Relaxed structures from a DFT study of Co substituting for Al at the Σ7 (321)[-111] symmetric tilt grain boundary in CsCl-type NiAl

They can include metastable forms and reference structures, such as a clean host or a free molecule. Learned potentials proposed many of the starting structures, and made any amorphous part.

A slab (Al101CoNi102, net moment 2.4 μB), relaxed in r2SCAN with the first 30 atoms held:
204
Lattice="8.267 -6.1864 0 6.6136 6.1864 0 0 0 38.38" pbc="T T F"
Al 2.469 1.008 17.353
Al 7.429 1.008 17.353
Al 12.389 1.008 17.353
Ni 3.372 -1.266 17.664
Ni 8.333 -1.266 17.664
Ni 13.293 -1.266 17.664
Al 5.861 -1.213 17.665
Al 10.822 -1.213 17.665
Al 7.515 4.973 17.665
Ni 8.164 -5.253 17.869
Ni 4.858 0.933 17.869
Ni 9.818 0.933 17.869
Al 9.157 -3.253 18.703
Ni 6.627 -3.219 18.742
Al 5.85 2.933 18.703
Al 10.81 2.933 18.703
Ni 3.32 2.967 18.742
Ni 8.281 2.967 18.742
Ni 4.914 -1.077 19.807
Ni 9.875 -1.077 19.807
Al 2.439 -1.022 19.806
Al 7.399 -1.022 19.806
Al 12.36 -1.022 19.806
Ni 6.568 5.109 19.807
Al 7.417 -4.951 20.29
Al 4.11 1.235 20.29
Al 9.071 1.235 20.29
Ni 1.628 1.28 20.394
Ni 6.588 1.28 20.394
Ni 11.548 1.28 20.394
Al 2.546 0.943 6.488
Al 7.507 0.943 6.488
Al 12.467 0.943 6.488
Ni 8.288 -5.304 6.647
Ni 4.981 0.883 6.647
Ni 9.941 0.883 6.647
Al 5.888 -1.258 7.115
Al 10.849 -1.257 7.115
Al 7.542 4.929 7.115
Ni 3.403 -1.179 7.312
Ni 8.363 -1.179 7.312
Ni 13.324 -1.179 7.312
Al 9.189 -3.422 7.821
Al 5.882 2.764 7.821
Al 10.843 2.764 7.821
Ni 6.74 -3.413 7.938
Ni 3.433 2.773 7.938
Ni 8.393 2.773 7.938
Al 4.209 0.54 8.792
Al 9.169 0.54 8.792
Al 14.129 0.54 8.792
Ni 1.72 0.553 8.776
Ni 6.68 0.553 8.776
Ni 11.64 0.553 8.776
Al 2.571 -1.677 9.488
Ni 5.059 -1.708 9.464
Al 7.531 -1.677 9.488
Ni 10.02 -1.708 9.464
Al 12.491 -1.677 9.488
Ni 6.713 4.478 9.464
Al 5.896 -3.88 10.235
Al 2.589 2.306 10.235
Al 7.549 2.306 10.235
Ni 8.39 -3.879 10.258
Ni 5.084 2.307 10.258
Ni 10.044 2.307 10.258
Al 0.907 0.08 11.031
Ni 3.385 0.081 11.032
Al 5.867 0.08 11.031
Ni 8.345 0.081 11.032
Al 10.828 0.08 11.031
Ni 13.305 0.081 11.032
Al 4.228 -2.114 11.799
Ni 6.705 -2.129 11.773
Al 9.189 -2.114 11.799
Ni 11.665 -2.129 11.773
Al 5.882 4.072 11.799
Ni 8.358 4.057 11.773
Ni 9.999 -4.316 12.544
Ni 6.692 1.87 12.544
Ni 11.652 1.87 12.544
Al 7.527 -4.33 12.554
Al 4.22 1.856 12.554
Al 9.18 1.856 12.554
Al 2.592 -0.36 13.29
Al 7.552 -0.36 13.29
Al 12.512 -0.36 13.29
Ni 5.08 -0.336 13.336
Ni 10.04 -0.336 13.336
Ni 6.733 5.85 13.336
Al 5.885 -2.558 14.078
Ni 8.365 -2.602 14.128
Al 10.845 -2.558 14.078
Ni 5.058 3.585 14.127
Al 7.538 3.629 14.078
Ni 10.018 3.585 14.127
Ni 6.634 -4.76 14.834
Ni 3.327 1.426 14.835
Ni 8.287 1.427 14.835
Al 9.156 -4.796 14.897
Al 5.85 1.391 14.897
Al 10.81 1.391 14.897
Ni 1.854 -0.791 15.54
Ni 6.814 -0.79 15.54
Ni 11.774 -0.79 15.539
Al 4.277 -0.73 15.575
Al 9.237 -0.729 15.575
Al 5.93 5.457 15.575
Ni 5.027 -3.038 16.346
Ni 9.987 -3.038 16.346
Ni 6.68 3.148 16.346
Al 7.508 -3.149 16.428
Al 4.201 3.037 16.428
Al 9.162 3.037 16.428
Al 4.008 -2.75 21.326
Ni 6.446 -2.78 21.259
Al 8.968 -2.751 21.327
Ni 11.407 -2.78 21.263
Al 5.661 3.437 21.328
Ni 8.099 3.407 21.26
Al 0.784 -0.502 21.993
Ni 3.281 -0.478 21.968
Al 5.745 -0.501 21.992
Ni 8.241 -0.479 21.968
Al 10.706 -0.503 21.992
Ni 13.201 -0.478 21.968
Ni 8.152 -4.516 22.726
Ni 4.845 1.672 22.727
Ni 9.807 1.67 22.721
Al 2.38 1.669 22.753
Al 7.34 1.67 22.751
Al 12.301 1.669 22.752
Ni 4.889 -2.284 23.54
Al 7.352 -2.288 23.515
Ni 9.85 -2.287 23.544
Al 12.314 -2.287 23.519
Ni 6.544 3.9 23.547
Al 9.006 3.899 23.515
Ni 1.588 -0.088 24.288
Al 4.059 -0.078 24.293
Ni 6.547 -0.084 24.286
Al 9.019 -0.079 24.291
Ni 11.506 -0.086 24.287
Al 13.979 -0.08 24.295
Al 8.995 -4.069 25.033
Al 5.691 2.121 25.04
Ni 8.174 2.125 25.049
Al 10.649 2.121 25.031
Ni 6.516 -4.06 25.055
Ni 3.213 2.125 25.055
Ni 3.227 -1.849 25.812
Al 5.709 -1.843 25.83
Ni 8.19 -1.849 25.811
Al 10.67 -1.846 25.835
Ni 4.883 4.338 25.822
Al 7.361 4.34 25.836
Ni 8.175 -5.824 26.606
Al 2.394 0.361 26.593
Ni 4.868 0.364 26.601
Al 7.353 0.363 26.586
Ni 9.826 0.363 26.595
Al 12.313 0.362 26.588
Ni 4.843 -3.617 27.318
Al 7.334 -3.619 27.336
Ni 9.798 -3.623 27.321
Al 4.027 2.567 27.348
Ni 6.493 2.568 27.343
Al 8.986 2.566 27.334
Al 4.058 -1.395 28.13
Ni 6.552 -1.395 28.135
Al 9.019 -1.397 28.132
Ni 11.515 -1.394 28.139
Al 5.712 4.788 28.139
Ni 8.202 4.788 28.14
Al 9 -5.387 28.895
Ni 3.232 0.777 28.909
Al 5.696 0.801 28.885
Ni 8.181 0.778 28.894
Al 10.654 0.805 28.881
Ni 13.145 0.78 28.9
Al 5.675 -3.169 29.57
Ni 8.14 -3.151 29.592
Al 10.624 -3.176 29.565
Ni 4.838 3.028 29.609
Al 7.337 3.018 29.589
Ni 9.82 3.034 29.571
Ni 4.904 -0.938 30.439
Ni 9.869 -0.94 30.429
Ni 6.567 5.24 30.441
Al 2.403 -0.94 30.553
Al 7.355 -0.926 30.562
Al 12.33 -0.941 30.563
Ni 1.57 1.295 31.067
Ni 6.532 1.31 31.062
Ni 11.496 1.301 31.05
Al 9.025 1.222 31.244
Al 7.368 -4.973 31.262
Al 4.066 1.229 31.265
Ni 6.452 -2.826 31.713
Ni 11.383 -2.824 31.693
Ni 8.116 3.359 31.727
Co 5.647 3.424 31.843
Al 4.011 -2.771 31.878
Al 8.971 -2.763 31.878
